According to r2SCAN+rVV10, C9H6Br3N (P-1) has a m_e* at 5° from [10−1] of 3.1 m0, an electron effective mass m* along a direction tilted 3° from the reciprocal axis b* of 7.7 m0 and an electron effective mass m_e* at 18° from a of 13 m0.
At the r²SCAN level, Ti₃Ge (No. 223) (remark: metallic, and in good metals electrons carry most of the heat) shows a ratio of bulk to shear moduli (K/G) of 1.88, a longitudinal sound velocity v_L of 6.26 km/s, a transverse acoustic velocity of 3.49 km/s, a Debye sound velocity v_D of 3.88 km/s, a Debye temperature T_D of 459 K and a lower limit of lattice thermal conductivity of 1.2 W/(m K).